{"compound": "amorphous multicomponent oxide with In, Ga and Zn cations in a mole ratio of 3:1:1", "system": "O atom (bonded to 2 In, 1 Ga and 1 Zn; 2.65 Å from the defect) at an O vacancy holding one H (charge +1; as H on metal; the missing O was bonded to 1 In and 2 Ga; nearest metals Ga at 1.9 Å, Ga at 2.2 Å, In at 2.8 Å, In at 3.4 Å and In at 3.5 Å)", "method": "r²SCAN", "remark": "not checked against measurements; a learned potential made the glass; without the cell's charged background, about 0.2 eV higher per unit of positive charge; with the core hole its sign may differ", "initial-state chemical shift of the O 1s binding energy from its mean in the defect-free film [eV]": -0.56, "defect-induced initial-state shift in the O 1s binding energy of the same atom [eV]": -0.18}